Simulation summary

hexagonal HfAl3B8 (P6/mmm) by optB88-vdW (remark: doubtful: it includes the strain energy of another functional's geometry) => alloy formation enthalpy from the P6/mmm parent compounds HfB2 and AlB2 86.37 meV atom⁻¹